Simulation summary

We ran ωB97M-V//r²SCAN+rVV10 on the reaction La* + 3 F* + CH3COOH(g) → La vacancy + LaF2(CH3COO)(g) + HF(g) at a top La atom (originally bonded to 9 F) on LaF3 (0001) surface (1.33 nm² cell) (remark: r2SCAN+rVV10 missed its lab check on which materials etch) and found that its overall reaction energy, normalized per atom removed is 6.24 eV.
When the reaction Co* + 2 Cl* + TMEDA(g) → Co vacancy + CoCl2(TMEDA)(g) (TMEDA = tetramethylethylenediamine) at a top Co atom (originally bonded to 5 Cl) on CoCl2 (10-14) surface (1.49 nm² cell) is calculated with ωB97M-V//r²SCAN+rVV10 (remark: not checked against measurements), the overall reaction energy, normalized per atom removed is 0.76 eV.
When the reaction Al* + 3 F* + CH4(g) → Al vacancy + AlF2(CH3)(g) + HF(g) at a top Al atom (originally bonded to 5 F) on (01-12) surface of α-AlF3 at its pentacoordinate site (1.92 nm² cell) is calculated with RPBE//r²SCAN+rVV10 (remark: r2SCAN+rVV10 missed its lab check on which materials etch), the overall reaction energy, normalized per atom removed is 4.87 eV.
We ran ωB97M-V//r²SCAN+rVV10 on the reaction Mg* + 2 F* + Ga(NMe2)3(g) → Mg vacancy + MgF(NMe2)(g) + GaF(NMe2)2(g) at a top Mg atom (originally bonded to 5 F) on MgF2 (110) surface (1.58 nm² cell) (remark: r2SCAN+rVV10 missed its lab check on which materials etch) and found that its overall reaction energy, normalized per atom removed is 6.68 eV.
We ran rev-vdW-DF2//r²SCAN+rVV10 on the etch reaction Mo(s) + 2 HCOOH(g) → Mo(HCOO)2(g) + H2(g) of bulk Mo (Im-3m) (remark: only r2SCAN+rVV10 has a lab check's verdict) and found that its overall reaction energy, normalized per atom removed is 2.78 eV.
We ran rev-vdW-DF2//r²SCAN+rVV10 on the etch reaction GaF3(s) + CH3OH(g) → GaF2(OCH3)(g) + HF(g) of GaF3 (bulk) (R-3c) (remark: only r2SCAN+rVV10 has a lab check's verdict) and found that its overall reaction energy, normalized per atom removed is 2.39 eV.
When the etch reaction AgCl(s) + 2 PMe3(g) → AgCl(PMe3)2(g) of AgCl (bulk) (Fm-3m) is calculated with rev-vdW-DF2//r²SCAN+rVV10 (remark: only r2SCAN+rVV10 has a lab check's verdict), the overall reaction energy, normalized per atom removed is -0.48 eV.
We ran ωB97M-V//r²SCAN+rVV10 on the etch reaction HfF4(s) + H2(g) → HfHF3(g) + HF(g) of HfF4 (bulk) (C2/c) (remark: only r2SCAN+rVV10 has a lab check's verdict) and found that its overall reaction energy, normalized per atom removed is 4.77 eV.
We ran rev-vdW-DF2//r²SCAN+rVV10 on the etch reaction MnO(s) + 2 Hacac(g) → Mn(acac)2(g) + H2O(g) of MnO (bulk) (R-3m) (remark: only r2SCAN+rVV10 has a lab check's verdict) and found that its overall reaction energy, normalized per atom removed is 0.29 eV.
When the reaction In* + 3 F* + 3 Hhfac(g) → In vacancy + In(hfac)3(g) + 3 HF(g) at a top In atom (originally bonded to 6 F) on InF3(01-12) (1.17 nm² cell) is calculated with rev-vdW-DF2//r²SCAN+rVV10 (remark: r2SCAN+rVV10 missed its lab check on which materials etch), the overall reaction energy, normalized per atom removed is 2.71 eV.
We ran HSE06-D3(BJ)//r²SCAN+rVV10 on the reaction Zr* + 4 F* + CH4(g) → ZrF3(CH3)(g) + HF(g) at the added Zr atom (originally bonded to 6 F) on β-ZrF4(100) with one additional formula unit of ZrF4 (1.54 nm² cell) (remark: r2SCAN+rVV10 missed its lab check on which materials etch) and found that its overall reaction energy, normalized per atom removed is 3.89 eV.
We ran RPBE//r²SCAN+rVV10 on the reaction Al* + 3 F* + 3 H2(g) → Al vacancy + AlH3(g) + 3 HF(g) at a top Al atom (originally bonded to 2 O and 2 F) on F-covered amorphous Al2O3 (7.2 F atoms/nm²) (1.11 nm² cell) (remark: r2SCAN+rVV10 missed its lab check on which materials etch; one patch of a glass that a learned potential made; the surface is metastable, as it has a lower form) and found that its overall reaction energy, normalized per atom removed is 6.55 eV.
We ran HSE06-D3(BJ)//r²SCAN+rVV10 on the reaction Ti* + 4 F* + 3 Hacac(g) → Ti vacancy + TiF(acac)3(g) + 3 HF(g) at a top Ti atom (originally bonded to 4 O and 2 F) on fluorinated anatase TiO2(101) at an F density of 10.3 per nm² (1.16 nm² cell) (remark: r2SCAN+rVV10 missed its lab check on which materials etch) and found that its overall reaction energy, normalized per atom removed is 4.50 eV.
We ran ωB97M-V//r²SCAN+rVV10 on the reaction La* + 3 HCOOH(g) → La vacancy holding 3 H + La(HCOO)3(g) at a top La atom (originally bonded to 6 O) on clean h-La2O3(0001) (1.20 nm² cell) (remark: r2SCAN+rVV10 missed its lab check on which materials etch) and found that its overall reaction energy, normalized per atom removed is -1.36 eV.
When the reaction Y* + 3 F* + Hhfac(g) → Y vacancy + YF2(hfac)(g) + HF(g) at a top Y atom (originally bonded to 3 O and 3 F) on fluorinated Y2O3(111) surface of the bixbyite phase at a F coverage of 3.1 nm⁻² (1.94 nm² cell) is calculated with rev-vdW-DF2//r²SCAN+rVV10 (remark: r2SCAN+rVV10 missed its lab check on which materials etch), the overall reaction energy, normalized per atom removed is 7.14 eV.
When the reaction Zr* + 4 F* + 3 HCl(g) → ZrFCl3(g) + 3 HF(g) at the added Zr atom (originally bonded to 6 F) on β-ZrF4(100) with one additional formula unit of ZrF4 (1.54 nm² cell) is calculated with rev-vdW-DF2//r²SCAN+rVV10 (remark: r2SCAN+rVV10 missed its lab check on which materials etch), the overall reaction energy, normalized per atom removed is 2.01 eV.
We ran RPBE//r²SCAN+rVV10 on the etch reaction NiCl2(s) + PMe3(g) → NiCl2(PMe3)(g) of bulk NiCl2 (R-3m) (remark: only r2SCAN+rVV10 has a lab check's verdict; a structure isn't fully relaxed; another spin state is close in energy) and found that its overall reaction energy, normalized per atom removed is -0.49 eV.
When the etch reaction YF3(s) + NH3(g) → YF3(NH3)(g) of YF3 (bulk) (Pnma) is calculated with r²SCAN+rVV10, the overall reaction energy, normalized per atom removed is 3.45 eV.
When the reaction Mg* + 2 HCl(g) + 2 NH3(g) → Mg vacancy holding 2 H + MgCl2(NH3)2(g) at a top Mg atom (originally bonded to 5 O) on clean MgO(100) surface (1.41 nm² cell) is calculated with HSE06-D3(BJ)//r²SCAN+rVV10 (remark: not checked against measurements), the overall reaction energy, normalized per atom removed is -1.10 eV.
When the reaction Rh* + 2 HCl(g) + 2 CO(g) → RhCl2(CO)2(g) + H2(g) at the added Rh atom (originally bonded to 3 Rh) on Rh(111) surface with an adatom (1.55 nm² cell) is calculated with r²SCAN+rVV10 (remark: not checked against measurements; r2SCAN+rVV10's magnetism here may be an artefact), the overall reaction energy, normalized per atom removed is -2.09 eV.
We ran RPBE//r²SCAN+rVV10 on the reaction Zn* + 2 F* + Al(CH3)3(g) → Zn vacancy + ZnF(CH3)(g) + AlF(CH3)2(g) at a top Zn atom (originally bonded to 5 F) on ZnF2 (110) surface (1.65 nm² cell) (remark: r2SCAN+rVV10 missed its lab check on which materials etch) and found that its overall reaction energy, normalized per atom removed is 0.34 eV.
We ran rev-vdW-DF2//r²SCAN+rVV10 on the etch reaction ScF3(s) + NH3(g) → ScF3(NH3)(g) of bulk ScF3 (Pm-3m) (remark: only r2SCAN+rVV10 has a lab check's verdict) and found that its overall reaction energy, normalized per atom removed is 1.84 eV.
When the reaction Zn* + 2 F* + 2 HCl(g) → Zn vacancy + ZnCl2(g) + 2 HF(g) at a top Zn atom (originally bonded to 4 F and 1 O) on fluorinated wurtzite ZnO(10-10) with 11.9 F/nm² (1.34 nm² cell) is calculated with HSE06-D3(BJ)//r²SCAN+rVV10 (remark: r2SCAN+rVV10 missed its lab check on which materials etch; the surface is metastable, as it has a lower form), the overall reaction energy, normalized per atom removed is 1.14 eV.
When the etch reaction HfO2(s) + 4 iPrOH(g) → Hf(OiPr)4(g) + 2 H2O(g) of HfO2 (bulk) (P21/c) is calculated with RPBE//r²SCAN+rVV10 (remark: only r2SCAN+rVV10 has a lab check's verdict), the overall reaction energy, normalized per atom removed is 0.80 eV.
We ran rev-vdW-DF2//r²SCAN+rVV10 on the reaction Co* + 2 Hacac(g) → Co vacancy holding 2 H + Co(acac)2(g) at a top Co atom (originally bonded to 5 O) on clean CoO(100) surface (1.42 nm² cell) (remark: r2SCAN+rVV10 missed its lab check on which materials etch; a structure isn't fully relaxed; another spin state is close in energy; its electronic state is in doubt) and found that its overall reaction energy, normalized per atom removed is -0.89 eV.
When the reaction Cu* + I* + pyridine(g) → Cu vacancy + CuI(py)(g) (py = pyridine) at a top Cu atom (originally bonded to 3 I) on CuI (110) surface (1.52 nm² cell) is calculated with r²SCAN+rVV10 (remark: not checked against measurements; includes a rearrangement of the surface; the vacancy's form may be peculiar to r2SCAN+rVV10), the overall reaction energy, normalized per atom removed is 1.60 eV.
When the reaction Pd* + 2 Cl* + 2 CO(g) → Pd vacancy + PdCl2(CO)2(g) at a top Pd atom (originally bonded to 4 Cl) on α-PdCl2(110) surface (1.55 nm² cell) is calculated with HSE06-D3(BJ)//r²SCAN+rVV10 (remark: not checked against measurements), the overall reaction energy, normalized per atom removed is 2.57 eV.
When the reaction Al* + 3 F* + 2 SiBr4(g) → Al vacancy + AlFBr2(g) + 2 SiFBr3(g) at a top Al atom (originally bonded to 4 F and 2 O) on AlOF in amorphous form (in a rebuilt form of the surface, 1.39 nm² cell) is calculated with r²SCAN+rVV10 (remark: this method missed its lab check on which materials etch; one site of one small amorphous model), the overall reaction energy, normalized per atom removed is 4.93 eV.
We ran RPBE//r²SCAN+rVV10 on the reaction Hf* + 4 F* + 2 SiCl4(g) → Hf vacancy + HfF2Cl2(g) + 2 SiFCl3(g) at a top Hf atom (originally bonded to already come out onto the surface, 6.3 Å from its site, and has 6 F) on fluorinated (-111)-oriented slab of monoclinic HfO2 with 18.3 × 10¹⁴ fluorine atoms per cm² (in a rebuilt form of the surface, 1.31 nm² cell) (remark: r2SCAN+rVV10 missed its lab check on which materials etch; the surface has many rebuilt forms, and lower ones may exist; the surface is metastable, as it has a lower form) and found that its overall reaction energy, normalized per atom removed is 0.55 eV.
When the etch reaction CdF2(s) + CH3COOH(g) → CdF(CH3COO)(g) + HF(g) of CdF2 (bulk) (Fm-3m) is calculated with r²SCAN+rVV10, the overall reaction energy, normalized per atom removed is 2.95 eV.
When the reaction Zr* + 4 F* + Hacac(g) → Zr vacancy + ZrF3(acac)(g) + HF(g) at a top Zr atom (originally bonded to already come out onto the surface, 6.4 Å from its site, and has 6 F) on fluorinated monoclinic ZrO2(-111), with 18.0 F per nm² (in a rebuilt form of the surface, 1.33 nm² cell) is calculated with HSE06-D3(BJ)//r²SCAN+rVV10 (remark: r2SCAN+rVV10 missed its lab check on which materials etch; the surface has many rebuilt forms, and lower ones may exist; the surface is metastable, as it has a lower form), the overall reaction energy, normalized per atom removed is 2.23 eV.
We ran rev-vdW-DF2//r²SCAN+rVV10 on the reaction La* + 3 Cl* + 3 Hhfac(g) → La vacancy + La(hfac)3(g) + 3 HCl(g) at a top La atom (originally bonded to 8 Cl) on LaCl3 (10-10) surface (1.96 nm² cell) (remark: r2SCAN+rVV10 missed its lab check on which materials etch) and found that its overall reaction energy, normalized per atom removed is 3.21 eV.